Crystal, Functional, Remark, Result
Tl(10-11) [P6_3/mmc]/Na4OI2(001) [I4/mmm] Schottky contact, r²SCAN+rVV10 with HSE06 band edges, this method failed a lab check: a barrier's change between two metals on one substrate, E_c − E_F at the interface 1.70 eV; E_F − E_v at the interface 2.02 eV
Mg(0001) [P6_3/mmc]/BaS(100) [Fm-3m] Schottky contact, r²SCAN+rVV10 with HSE06 band edges, this method failed a lab check: a barrier's change between two metals on one substrate, E_c − E_F at the interface 0.507 eV; E_F − E_v at the interface 2.56 eV
Al(100) [Fm-3m]/Cu2CdGeSe4(001) [I-42m] Schottky contact, r²SCAN+rVV10 with HSE06 band edges, this method failed a lab check: a barrier's change between two metals on one substrate, E_c − E_F at the interface -0.0964 eV; E_F − E_v at the interface 0.924 eV
Ir(100) [Fm-3m]/CaZnF4(001) [I4_1/a] Schottky contact, r²SCAN+rVV10 with HSE06 band edges, this method failed a lab check: a barrier's change between two metals on one substrate, E_c − E_F at the interface 3.21 eV; E_F − E_v at the interface 4.61 eV
interface between Be and Ge(110), r²SCAN with HSE06 band edges, -, E_c − E_F at the interface 0.336 eV; E_F − E_v at the interface 0.317 eV
LaRu2(100) [Fd-3m]/Cu2ZnSnS4(100) [I-4] Schottky contact, r²SCAN+rVV10 with HSE06 band edges, this method failed a lab check: a barrier's change between two metals on one substrate, E_c − E_F at the interface 0.331 eV; E_F − E_v at the interface 0.998 eV
rutile-structured TiO2(101)–CuPd(110) interface, r²SCAN+rVV10 with HSE06 band edges, -, E_c − E_F at the interface 0.686 eV
Nb2GaC(0001) [P6_3/mmc]/CdS(111)A [F-43m] Schottky contact, r²SCAN+rVV10 with HSE06 band edges, this method failed a lab check: a barrier's change between two metals on one substrate, E_c − E_F at the interface 0.214 eV; E_F − E_v at the interface 1.90 eV
Ir(110) [Fm-3m]/B6P(01-12) [R-3m] Schottky contact, r²SCAN+rVV10 with HSE06 band edges, this method failed a lab check: a barrier's change between two metals on one substrate, E_c − E_F at the interface 1.50 eV; E_F − E_v at the interface 1.70 eV
V on AlGaSb2(110), r²SCAN with HSE06 band edges, this method failed a lab check: a barrier's change between two contacts on one III–V crystal; this method failed a lab check: a barrier's change between two nitrides or other such compounds on Si or Ge, E_c − E_F at the interface 0.307 eV; E_F − E_v at the interface 0.541 eV
ZrIr3(100) [Pm-3m]/CdZnTe2(001) [P-4m2] [zincblende (100)] Schottky contact, r²SCAN+rVV10 with HSE06 band edges, this method failed a lab check: a barrier's change between two metals on one substrate, E_c − E_F at the interface 1.05 eV; E_F − E_v at the interface 0.479 eV
HfSiS(001) [P4/nmm]/ZnF2(100) [P4_2/mnm] Schottky contact, r²SCAN+rVV10 with HSE06 band edges, this method failed a lab check: a barrier's change between two metals on one substrate, E_c − E_F at the interface 0.325 eV; E_F − E_v at the interface 5.83 eV